DFT results

C24H48N2O2 (P-1)
functional: r2SCAN+rVV10
electron effective mass at 20° from the a axis: 1.7 m_0
me* (6° from [1−11]): 1.8 m_0
me* (7° from [1−1−1]): 3.9 m_0

Ba2RhZnN (P2_1/m, no. 11)
functional: r2SCAN+rVV10
mean atomic volume: 25.8 Å^3/atom

C4H6BF4LiO2 (P2_12_12_1, no. 19)
functional: r2SCAN+rVV10
electron m* (∥ a): 4.3 m_0

Rb2SiOSe2 (C2/m, no. 12)
functional: r2SCAN+rVV10
Se 4p PDOS per atom integrated over occupied states: 4.9
Se 4p-band center vs. VBM (occupied states): -1.05 eV

La4AsSe3 (Cmmm)
functional: r2SCAN+rVV10
La 5d PDOS at EF (states/eV/La atom): 0.71
La 4f PDOS at EF (states/eV/La atom): 0.16
As 4s PDOS at EF (states/eV/As atom): 0.002
As 4p PDOS at EF (states/eV/As atom): 0.073
Se 4p PDOS at EF (states/eV/Se atom): 0.061

Ni7Zn2Ga3 (Fmmm, no. 69)
functional: r²SCAN
Bader partial charge averaged over Ni sites: -0.22 e
Bader partial charge averaged over Zn sites: 0.26 e
Bader partial charge averaged over Ga sites: 0.34 e

NaLiTl2I4 (P2/m)
functional: r2SCAN shifted to the HSE06 gap + spin-orbit coupling
refractive index for 589 nm light polarised parallel to the b-axis: 2.32
na(589 nm): 2.32
RI (λ = 589 nm, ⊥ ab plane): 2.48

Ca2Cu2US5 (C2/m)
functional: HSE
computed minimum direct band gap: 1.82 eV

LiBe2AlSe4 (I-42m, no. 121)
functional: HSE
computed minimum direct band gap: 3.65 eV
computed band gap including spin-orbit coupling: 3.51 eV
computed minimum direct band gap with spin-orbit coupling: 3.51 eV

Y4IrPd3 (P4/mmm, no. 123)
functional: r²SCAN
Bader partial charge averaged over Y sites: 1.66 e
Bader partial charge averaged over Ir sites: -1.93 e
Bader partial charge averaged over Pd sites: -1.58 e

InTiVBr6 (C2, no. 5)
functional: HSE
largest unsigned sphere-projected magnetic moment among vanadium sites: 2.58 μB
largest unsigned sphere-projected magnetic moment among titanium sites: 0.90 μB

Ag3GeF9 (C2/c)
functional: r²SCAN
elastic tensor component C44: 19.8 GPa
elastic tensor component C55: 19.4 GPa
elastic tensor component C66: 9.6 GPa
elastic tensor component C15: -15.0 GPa
elastic tensor component C25: -0.3 GPa
elastic tensor component C35: 9.7 GPa